First-principles data

| crystal | symmetry | system | method | remark | result |
|---|---|---|---|---|---|
| SrMgPdSi2 | I-4m2 | platinum substituting for palladium, 1 in every 5 substituted | DFT-PBEsol | - | D(E) averaged from about 0.4 eV below to about 0.4 eV above E_F 0.347 states/eV per atom |
| Hf3Pt4Si4 | C2/m | gallium substituting for silicon (next to 3 Hf and 6 Pt), 1 in every 12 substituted | DFT-HSE06 | - | D(E) averaged from about 0.4 eV below to about 0.4 eV above E_F 0.244 states/eV per atom |
| SnSi6C2Ge5 | P1 | arsenic substituting for germanium (site 1 of 5), 1 in every 10 substituted | DFT-HSE06 | - | D(E) averaged from about 0.4 eV below to about 0.4 eV above E_F 0.106 states/eV per atom |
| Rb3PtO4 | I4/mmm | neutral vacant rubidium site (4-fold site), cell size N_atoms = 32 | DFT-r2SCAN | - | D(E) averaged from about 0.4 eV below to about 0.4 eV above E_F 0.981 states/eV per atom |
| V2CoNi2Si4 | P3m1 | - | DFT-HSE06 | - | D(E) averaged from about 0.4 eV below to about 0.4 eV above E_F 0.292 states/eV per atom; spin polarization around the Fermi energy -25.17 %; largest single-site spin moment (m_max) 1.073 Bohr magnetons |
| La3NiCu3 | C2/m | - | DFT-PBEsol | - | D(E) averaged from about 0.4 eV below to about 0.4 eV above E_F 0.763 states/eV per atom; isotropic shear modulus μ (Hill approximation) 17.96 GPa; Young's modulus E in the Hill approximation 49.01 GPa; Poisson's ratio ν_H in the Hill approximation 0.364; longitudinal sound speed in the polycrystalline material 3.401 km s⁻¹; transverse acoustic velocity v_T in polycrystalline form 1.571 km s⁻¹ |
| Ta3Mo2 | P4/mmm | neutral vacant molybdenum site (site 1 of 2), cell size N_atoms = 40 | DFT-r2SCAN | - | D(E) averaged from about 0.4 eV below to about 0.4 eV above E_F 0.898 states/eV per atom |
| NiPdAuZn3 | I4/mmm | - | DFT (LDA) | - | D(E) averaged from about 0.4 eV below to about 0.4 eV above E_F 0.333 states/eV per atom |
| Fr2KAgF6 | Fm-3m | - | HISS | doubtful: the average over energy may be far from the value at the Fermi level itself, and can even change the other way | D(E) averaged from about 0.4 eV below to about 0.4 eV above E_F 0.063 states/eV per atom |
| Ca2PtAu | Fm-3m | Na substituting for Ca, 1 in 16 | MS0 | - | D(E) averaged from about 0.4 eV below to about 0.4 eV above E_F 0.415 states/eV per atom |
| NbVS5 | P21/m | tungsten substituting for vanadium, 1 in every 4 substituted | HSE06+D3(BJ) | - | D(E) averaged from about 0.4 eV below to about 0.4 eV above E_F 0.127 states/eV per atom; spin polarization around the Fermi energy 3.64 %; total spin magnetic moment of the cell 2.208 Bohr magnetons; largest single-site spin moment (m_max) 1.618 Bohr magnetons |
| VPt3S8 | P-3m1 | tantalum substituting for platinum (site 1 of 2), 1 in every 9 substituted | DFT-r2SCAN | - | D(E) averaged from about 0.4 eV below to about 0.4 eV above E_F 0.382 states/eV per atom; spin polarization around the Fermi energy 57.74 %; total spin magnetic moment of the cell 3.962 Bohr magnetons; largest single-site spin moment (m_max) 1.334 Bohr magnetons |
| TiPdGe | P31m | platinum substituting for titanium, 1 in every 9 substituted | DFT-r2SCAN | - | D(E) averaged from about 0.4 eV below to about 0.4 eV above E_F 0.650 states/eV per atom |
| La3Rh9B2Ge | P-3m1 | neutral vacant lanthanum site (site 2 of 2), cell size N_atoms = 30 | optB88-vdW | - | D(E) averaged from about 0.4 eV below to about 0.4 eV above E_F 0.756 states/eV per atom |
| W4PtCuAl10 | I4/mmm | iron substituting for aluminum (next to 8 Al and 4 W), with 10% iron | DFT-HSE06 | - | D(E) averaged from about 0.4 eV below to about 0.4 eV above E_F 0.267 states/eV per atom; spin polarization around the Fermi energy -23.72 %; total spin magnetic moment of the cell 5.072 Bohr magnetons; largest single-site spin moment (m_max) 3.406 Bohr magnetons |
| LaRhAl11 | P-1 | neutral vacant aluminum site (next to 9 Al, 2 La and 1 Rh), cell size N_atoms = 26 | DFT-PBEsol | - | D(E) averaged from about 0.4 eV below to about 0.4 eV above E_F 0.417 states/eV per atom |
| Zr2NiAu3Al2 | P3m1 | Ti substituting for Zr (next to 6 Al, 7 Au and 1 Ni), 25% Ti | DFT-PBEsol | - | D(E) averaged from about 0.4 eV below to about 0.4 eV above E_F 0.518 states/eV per atom |
| HfZrBr4Cl2 | C2 | - | DFT (LDA) | doubtful | D(E) averaged from about 0.4 eV below to about 0.4 eV above E_F 0.637 states/eV per atom |
| MgAu3Cu | C2/c | neutral vacant magnesium site, cell size N_atoms = 30 | DFT-PBEsol | - | D(E) averaged from about 0.4 eV below to about 0.4 eV above E_F 0.305 states/eV per atom |
| LaZnAl | P4/nmm | gallium substituting for aluminum, 1 in every 8 substituted | DFT-PBEsol | - | D(E) averaged from about 0.4 eV below to about 0.4 eV above E_F 0.815 states/eV per atom |
| LaPtInGa2 | P4/nmm | neutral vacant platinum site, cell size N_atoms = 30 | HSEsol | - | D(E) averaged from about 0.4 eV below to about 0.4 eV above E_F 0.345 states/eV per atom |
| MgRh4Al3 | P4/mmm | neutral Rh-on-Al antisite (site 2 of 3), 32-atom cell | DFT-r2SCAN | - | D(E) averaged from about 0.4 eV below to about 0.4 eV above E_F 0.319 states/eV per atom |
| ZrIrGa5 | P4/mmm | - | DFT-r2SCAN | - | D(E) averaged from about 0.4 eV below to about 0.4 eV above E_F 0.344 states/eV per atom |
| Ta2WV3C6 | C2/m | neutral Ta vacancy, 24-atom cell | DFT-PBEsol | - | D(E) averaged from about 0.4 eV below to about 0.4 eV above E_F 0.417 states/eV per atom |